Calculated properties

At the r2SCAN+rVV10 level, Cl<sub>8</sub>Li<sub>2</sub>PbSn [P-1] shows a hole mass (at 3° from c) of 1.2 m_e, a hole mass (at 20° from [1−10]) of 4.7 m_e and a hole mass (at 15° from [110]) of 7.8 m_e. At the r2SCAN+rVV10 level, AuBr<sub>7</sub>Fr<sub>2</sub> [I4/mmm] shows a hole mass (in the ab plane) of 0.87 m_e and a hole mass (along c) of 1.1 m_e. According to DFT-r2SCAN, CuF<sub>9</sub>Pd<sub>2</sub>Rb<sub>3</sub> [C2/m] has a hole mass (at 2° from [10−1]) of 0.76 m_e, a hole mass (along b) of 2.0 m_e and a hole mass (at 18° from [101]) of 2.5 m_e. According to r2SCAN+U, Ca<sub>2</sub>FeO<sub>6</sub>Sb [P2<sub>1</sub>/m] has a hole mass (along b) of 0.83 m_e, a hole mass (at 7° from [10−1]) of 13 m_e and a hole mass (at 9° from [101]) of 31 m_e. According to r2SCAN+rVV10, AcCl<sub>6</sub>Cs<sub>2</sub>Rb [C2/m] has a hole mass (normal to the ab plane) of 6.4 m_e, a hole mass (along a) of 9.7 m_e and a hole mass (along b) of 10 m_e. According to r2SCAN+rVV10, RbYZnS3 [Cmcm] has a hole mass (along a) of 0.37 m_e, a hole mass (along c) of 3.3 m_e and a hole mass (along b) of 4.3 m_e. At the r2SCAN+rVV10 level, C<sub>13</sub>H<sub>14</sub>N<sub>4</sub>O<sub>4</sub> [P-1] shows a hole mass (at 10° from [110]) of 5.6 m_e and a hole mass (at 14° from [1−10]) of 8.9 m_e. At the r2SCAN+rVV10 level, Ag<sub>2</sub>Br<sub>6</sub>Cs<sub>2</sub>Mg [R-3m] shows a hole mass (in the ab plane) of 1.5 m_e and a hole mass (along c) of 46 m_e. According to r2SCAN+rVV10, Bi(HSeO3)(SeO3) [Cc] has a hole mass (along b) of 2.1 m_e, a hole mass (along a) of 3.1 m_e and a hole mass (along c) of 34 m_e. At the DFT-r2SCAN level, Cd2OS [Pnma] shows a hole mass (along b) of 0.27 m_e, a hole mass (along c) of 3.6 m_e and a hole mass (along a) of 30 m_e. According to r2SCAN+rVV10, Cl<sub>8</sub>Pb<sub>2</sub>Th [Cm] has a hole mass (along b) of 0.59 m_e, a hole mass (at 12° from [101]) of 2.1 m_e and a hole mass (at 9° from [10−1]) of 8.8 m_e. According to r2SCAN+U, Fe<sub>3</sub>O<sub>10</sub>Sr<sub>4</sub> [P-1] has a hole mass (at 5° from the normal to the bc plane) of 0.60 m_e, a hole mass (at 4° from b) of 2.2 m_e and a hole mass (at 3° from the normal to the ab plane) of 7.9 m_e.